DFT results

r2SCAN gives Ca4As2HBr in R3m (R3m order with 20% unlike pairs) a calculated band-gap energy of 1.6 eV.
PBEsol+DMFT predicts that MnNi₇ in Fm-3m has a calculated band-gap energy of 0.0 eV.
HSE12s gives FeRh2Al3 in P4/mmm (+5.4% shear strain between [100] and [001]) a calculated band-gap energy of 0.0 eV.
HSE06 predicts that ordered Mg₀.₈Cd₀.₂S₀.₈Te₀.₂ in I4/m has a calculated band-gap energy of 1.9 eV.
HSE06 gives HfZrTiSiO₈ in I-4 a calculated band-gap energy of 4.8 eV.
LDA predicts that ordered FeSi₄As₁.₅P₂.₅ in P1 (ordered P1 structure with 42% unlike-atom pairs) has a calculated band-gap energy of 0.9 eV.
LDA gives Au₃Mg₄ in I4/mmm a calculated band-gap energy of 0.0 eV.
HSE06 predicts that Sn₂As₂Te₅ in P3m1 (ordered P3m1 structure with 36% unlike-atom pairs) has a calculated band-gap energy of 0.0 eV.